We ran optB88-vdW on AlIn2PSb2 (Cm) (-0.8% (001) biaxial strain) and found that its volume is 30.4 Å³ per atom.

We ran DFT (LDA) on SbOCl3 (P42/mnm) (at 1.5 GPa) and found that its theoretical bandgap energy is 1.41 eV.

When C2HfTa (C2/m) is calculated with PET-MAD-S 1.6 (machine-learned potential) (remark: without LO-TO splitting), the maximum zone-center phonon frequency (no LO-TO splitting) is 659 cm⁻¹.

When BrClLiNa (R3m) is calculated with GW (G0W0 from PBE), the theoretical bandgap energy is 7.00 eV.

When BiNi2Y5 (I4/mcm) (+1.2% (001) biaxial strain) is calculated with DFT (PBEsol), the ε⊥ (normal to the (001) plane) is -1.612 %.

We ran PET-MAD-S 1.6 (machine-learned potential) on BaO6PbTi2 (P4/mmm) and found that its volume is 12.4 Å³ per atom.

We ran DFT (PBE) on lithium calcium silicate (I-42m) (under 5 GPa) and found that its theoretical direct gap Eg,dir is 6.313 eV.

We ran DFT (r2SCAN) on sodium lanthanum titanate (Amm2) (keeping the NaLaHf2O6 lattice) and found that its directionally averaged hole effective mass (harmonic mean) is 1.435 m_e.

When a sheet of Ga4TeSeS2 is calculated with r2SCAN+D3(BJ) (remark: doubtful), the effective mass of electrons is 0.21 m_e.

When Ga4S3Se (P3m1) (-0.75% (0001) biaxial strain) is calculated with DFT (PBE) (remark: doubtful), the effective mass of electrons is 0.57 m_e.

We ran PET-OMAD-S (machine-learned potential) on aluminum niobate (P-4m2) (under 20 GPa) (remark: without LO-TO splitting) and found that its maximum zone-center phonon frequency (no LO-TO splitting) is 796 cm⁻¹.

When a sheet of ZnI2 is calculated with DFT (PBEsol), the electron affinity χ is 3.20 eV.